First-principles data

compound  space group  functional  result
GaZnY  No. 71  r2SCAN meta-GGA  interband ε2 (3 eV) 12; interband ε2 (5 eV) 9.7
CoEr3Si3  No. 12  r2SCAN meta-GGA  volume 19.0 Å³ per atom
WCs2Cl4F2  No. 12  r2SCAN+U+rVV10  field gradient Vzz (Cs) 4.54 ×10²¹ V/m²; field gradient's asymmetry (Cs) 0.78; quadrupole coupling size (Cs) 0.376 MHz; highest NQR line (Cs) 0.075 MHz; field gradient Vzz (W) 33.6 ×10²¹ V/m²; field gradient's asymmetry (W) 0.23
BaPbSi2O6  Cmcm  r2SCAN meta-GGA  gap slope with pressure 55.7 meV/GPa; calculated gap slope with log volume -3.72 eV; calculated least direct gap slope with log volume -3.64 eV; hydrostatic bulk modulus 66.7 GPa
AlAsO4  Cmcm  r2SCAN meta-GGA  electron mass (along a) 0.33 m_e; electron mass (along b) 0.48 m_e; electron mass (along c) 0.51 m_e
Ga2RuLi  No. 225  r2SCAN meta-GGA  nearest neighbours (Li–Ga) 2.60 Å; nearest neighbours (Ru–Ga) 2.60 Å
In2Au6Ti  No. 12  HSE06 hybrid DFT  calculated band gap 0.00 eV
HgCaNa2Sb2  No. 26  r2SCAN+rVV10  shear modulus 18.7 GPa; Young's modulus 47.7 GPa; Poisson ratio 0.27; density 5.36 g/cm³; hydrostatic bulk modulus 34.8 GPa; universal anisotropy index 0.31